{"compound": "amorphous In-Ga-Zn oxide (In:Ga:Zn = 1:3:6)", "system": "Zn atom (with a share of the trapped electrons; neighbours O at 1.92, 1.92 and 2.33 Å; nearest metal Zn at 2.45 Å; 4.58 Å from the defect) at interstitial H (charge -1; as a hydroxyl; nearest metals Zn at 2.4 Å, Ga at 2.4 Å, Zn at 2.5 Å, Zn at 2.6 Å and Ga at 2.6 Å)", "method": "LAK on r2SCAN geometries", "remark": "such values missed their lab check; a learned potential made the glass; metals trap two of the electrons, and in HSE06 such forms are almost never as stable as charge +1; includes a lasting rearrangement of the glass", "quadrupole coupling C_Q of ⁶⁷Zn [MHz]": 34.0, "field-gradient asymmetry η": 0.47}
{"compound": "amorphous In-Zn oxide (In:Zn = 1:5)", "system": "Zn atom (bonded to 4 O; 3.46 Å from the defect) at an O vacancy (charge 0; the missing O was bonded to 2 In and 2 Zn; nearest metals In at 1.5 Å, Zn at 2.0 Å, In at 2.5 Å, Zn at 2.5 Å and Zn at 3.3 Å)", "method": "HSE06 on r2SCAN geometries", "remark": "such values missed their lab check; a learned potential made the glass; includes a lasting rearrangement of the glass", "quadrupole coupling C_Q of ⁶⁷Zn [MHz]": 21.7}
{"compound": "amorphous GaZnO_x (Ga/Zn = 1/5)", "system": "Zn atom (bonded to 3 O at 1.89 to 1.92 Å), pristine, quenched model 3", "method": "LAK on r2SCAN geometries", "remark": "such values missed their lab check; a learned potential made the glass", "quadrupole coupling C_Q of ⁶⁷Zn [MHz]": 52.9}
{"compound": "amorphous Ga-Zn oxide (Ga:Zn = 1:1)", "system": "Zn atom (bonded to 5 O at 2.01 to 2.25 Å), defect-free, quenched sample 7", "method": "r2SCAN with semicore states", "remark": "such values missed their lab check; a learned potential made the glass", "quadrupole coupling C_Q of ⁶⁷Zn [MHz]": 16.0}